{"formula": "decomposition of SiHCl3* to SiHCl2* + Cl* over Ni/Si-terminated NiSi(111) in the presence of coadsorbed CH2CHCH2 (1.7 nm⁻²)", "case": "periodic surface cell of 1.16 square nanometres", "xc": "rev-vdW-DF2", "remark": "the saddle is mainly another motion than the bond's breaking", "Si-Cl distance in the transition state (breaking bond) [Å]": 2.07, "magnitude of the transition state's imaginary frequency (rigid slab) [cm-1]": 91, "net Bader charge on the adsorbate in the transition state [e]": -0.13, "zero-point correction to the forward barrier [eV]": -0.03}
{"formula": "reaction Si2Cl6* → SiCl2SiCl3* + Cl* on Co/Si-terminated CoSi(100) precovered with 1.9 (Cp) per nm²", "case": "periodic surface cell of 1.56 square nanometres", "xc": "rev-vdW-DF2", "Si-Cl distance in the transition state (breaking bond) [Å]": 2.87, "magnitude of the transition state's imaginary frequency (rigid slab) [cm-1]": 82, "net Bader charge on the adsorbate in the transition state [e]": -0.79, "zero-point correction to the forward barrier [eV]": -0.01}